Simulation summary

## Ge2BiSbTe5 [P1], P1 order with 33% unlike pairs
SevenNet-l3i5 (machine-learned potential) results
configurational energy (Cm ordering taken as zero): 1.324 meV/atom